First-principles data

[r²SCAN] Al2BaO7Sb2 [R32, No. 155]: largest squared electromechanical coupling factor for thickness-shear vibration = 2.4 %, maximum effective transverse piezoelectric coefficient e_31,f = 0.38 C/m2, maximum harvesting FOM (e_31,f)²/(ε_0ε_r) = 1.8 GPa